First-principles data

Q: What does RPBE//rev-vdW-DF2 give for the reaction (CH3)2NNH2* → N(CH3)2* + NH2* on Ru(0001) precovered with 1.3 PhEt per nm² (1.59 nm² cell, PhEt: ethylbenzene) (remark: any barrier to entering the layer is left out)?
A: The E_TS − E(gas-phase reactant) is 0.46 eV.